Relaxed structures from a DFT study of the gas-phase protolysis Mo((CH3)3CN)2Cl2 + HI → Mo((CH3)3CN)2ClI + HCl

They can include metastable forms and fragments. Learned potentials proposed many of the starting structures.

A free molecule (8 C, 1 Cl, 18 H, 1 I, 1 Mo and 2 N atoms, singlet), relaxed in ωB97X-D3(BJ):
31
pbc="F F F"
Mo -1.324 0.828 -1.406
C -1.873 -3.116 -0.811
H -1.68 -4.081 -0.316
H -1.561 -3.191 -1.863
H -2.954 -2.915 -0.783
C -1.101 -1.993 -0.103
C 0.408 -2.251 -0.177
H 0.966 -1.457 0.34
H 0.653 -3.213 0.299
H 0.74 -2.282 -1.226
C -1.574 -1.839 1.348
H -1.043 -1.015 1.846
H -1.383 -2.769 1.907
H -2.652 -1.625 1.38
N -1.406 -0.762 -0.805
C 0.885 1.427 1.571
H 1.732 1.699 2.221
H 0.809 0.331 1.541
H -0.039 1.829 2.013
C 1.097 1.995 0.163
C 1.216 3.525 0.212
H 2.088 3.821 0.816
H 0.312 3.967 0.658
H 1.336 3.932 -0.803
C 2.329 1.376 -0.51
H 2.233 0.282 -0.565
H 3.237 1.624 0.061
H 2.44 1.762 -1.535
N -0.056 1.679 -0.655
Cl -3.293 1.892 -0.931
I -0.542 0.538 -3.884
